Calculations on orthorhombic CoAsS (Pmn21, no. 31) with r2SCAN yield a bulk elastic modulus of 141 GPa.

With r2SCAN+rVV10, we obtain for monoclinic CuCdBr3 (Cc, no. 9) a ΔHf of -0.7 eV per atom.

Calculations on SnSi3S8 (P1) with HSE06 yield a theoretical band gap of 3.7 eV.

With rev-vdW-DF2, we obtain for monoclinic ThTe3 (P21/m, no. 11) a volumetric mass density of 7.26 g cm⁻³ and an energy relative to competing phases of -4 meV/atom. When ThTe3 (P21/m) is measured, the density is 7.4 g/cm³ (monoclinic, pycnometric).

Calculations on trigonal Ca2ThI6 (P3m1, no. 156) with r2SCAN+rVV10 yield a first-stage gravimetric iodine release capacity of 23.6 %.

With r2SCAN, we obtain for rhombohedral TaMoC2 (R-3m, no. 166) a ΔHf of -0.3 eV per atom.

Calculations on tetragonal BaNiSi2O6 (I4/mmm, no. 139) with r2SCAN+U yield an average volume per atom of 14 A^3/atom.

With r2SCAN, we obtain for rhombohedral NaRh4S8 (R3m, no. 160) a theoretical band gap of 0.0 eV.

With rev-vdW-DF2, we obtain for TlCdO2Cl (P-3m1) a theoretical offset of the lowest direct gap above the band gap Eg in a free-standing single layer of 0.00 eV, a depth of the highest occupied state below the vacuum level in an isolated layer of 8.09 eV, a ΔE_vac across an isolated layer of 0.00 eV, a theoretical Eg(monolayer) − Eg(bulk) of 0.16 eV and a net sheet magnetisation of a free-standing layer of 0 μB per nm².

With r2SCAN, we obtain for hexagonal Na2SrCu2As2 (P63/mmc, no. 194) a magnetic moment per atom of 0.0 μB/atom.

Calculations on brucite-type Ni(OH)2 with r2SCAN+rVV10 yield a magnetic moment per atom of 0.0 μB/atom.

Calculations on tetragonal BeP3 (I-42d, no. 122) with r2SCAN yield a magnetic moment per atom of 0.0 μB/atom.

Calculations on triclinic ScCrF5 (P-1, no. 2) with r2SCAN+U+rVV10 yield a theoretical band gap of 3.0 eV.

Calculations on monoclinic SrAlSbTe4 (P21, no. 4) with r2SCAN yield a ΔHf of -0.7 eV per atom.

With r2SCAN+D4, we obtain for triclinic P2O2Cl2F2 (P-1, no. 2) a volumetric mass density of 2.22 g cm⁻³.

With r2SCAN+rVV10, we obtain for triclinic B5Se9Cl3 (P1, no. 1) a magnetic moment per atom of 0.0 μB/atom.

With r2SCAN+rVV10, quasi-harmonic to first order, we obtain for trigonal Li2ZrF6 (P-31m, no. 162) a direction-averaged linear expansion coefficient αL(300 K) computed with the r2SCAN functional of 20.3 ×10⁻⁶ K⁻¹ and a r2SCAN-calculated mean Grüneisen constant at 300 K of 1.25.

Calculations on hexagonal LuMnNi4 (P63mc, no. 186) with r2SCAN yield an average volume per atom of 13 A^3/atom.

Calculations on YNiIr4 (P6/mmm) with r2SCAN yield a ΔHf of -0.4 eV per atom.

Calculations on Rb2LiAgCl6 (I4/mmm) with r2SCAN+rVV10 yield an average volume per atom of 26 A^3/atom.

With r2SCAN, we obtain for cubic LiGdPb6 (Fm-3m, no. 225) a magnetization of 0.00 T and an absolute DOS spin polarization at EF of 0.0 %.

Calculations on tetragonal CsCu2F7 (I4/mmm, no. 139) with r2SCAN yield a theoretical smallest direct gap of 1.53 eV.

With PBE, we obtain for orthorhombic HfTa2Co2Si3 (Cmcm, no. 63) an average volume per atom of 14 A^3/atom.

With r2SCAN, we obtain for rhombohedral LiFePdF6 (R3, no. 146) a ΔHf of -2.3 eV per atom.

With r2SCAN, we obtain for tetragonal Ba4MnOS4 (P4/nmm, no. 129) a highest magnetic moment on any atom of 4.19 μB, a magnetization of 0.00 T and an energy of the lowest non-ferromagnetic order relative to the ferromagnetic state of -25 meV per magnetic atom.

Calculations on trigonal Li2LaSb2 (P-3m1, no. 164) (spin polarization neglected) with r2SCAN yield an average volume per atom of 28 A^3/atom.

Calculations on TlCuTiTe3 (P21/m) with r2SCAN+rVV10 yield a ΔHf of -0.5 eV per atom.

With PBE+U, we obtain for monoclinic NiB2O4 (C2/c, no. 15) a volumetric mass density of 4.29 g cm⁻³.

With r2SCAN, we obtain for cubic Bi2Ru2O7 (Fd-3m, no. 227) a volumetric mass density of 8.82 g cm⁻³, an energy relative to competing phases of 8 meV/atom, an atomisation energy per atom of 4.59 eV per atom and a D(EF) of 0.24 per eV per atom.

With r2SCAN+rVV10, we obtain for rhombohedral NiPtCl6 (R-3, no. 148) a ΔHf of -0.8 eV per atom.

Calculations on rhombohedral Cs3Bi2Cl9 (R-3m, no. 166) with r2SCAN+rVV10 yield a volumetric mass density of 4.18 g cm⁻³, an energy relative to competing phases of -15 meV/atom and an atomisation energy per atom of 3.17 eV per atom. In the lab, Cs3Bi2Cl9 (Pnma) shows a density of 3.848 g/cm³ (298 K).

Calculations on tetragonal Cs2AgHgCl6 (I4/mmm, no. 139) with r2SCAN+rVV10 yield a highest magnetic moment on any atom of 0.28 μB and a magnetization of 0.00 T.